DFT results

Compound	Symmetry	Case	Theory	Result
LuYSi₂O₇	C2, no. 5	uniaxial [010] strain of +2.25%	PBEsol	longest center-to-vertex distance in the Y coordination polyhedron 2.334 Å; mean lateral strain ε_lat -0.725 %
TaZrYLu	Pmm2, no. 25	(001) plane strained biaxially by -1.5%	r2SCAN	longest center-to-vertex distance in the Y coordination polyhedron 3.497 Å; lattice strain perpendicular to the (001) planes 1.474 %
YNbO4	P2/c	+2% biaxial strain in the (010) plane	PBEsol	longest center-to-vertex distance in the Y coordination polyhedron 2.407 Å; lattice strain perpendicular to the (010) planes -1.819 %
Y2TaNbO8	C2	-1.2% biaxial strain in the (010) plane	PBEsol	longest center-to-vertex distance in the Y coordination polyhedron 2.437 Å; lattice strain perpendicular to the (010) planes 0.964 %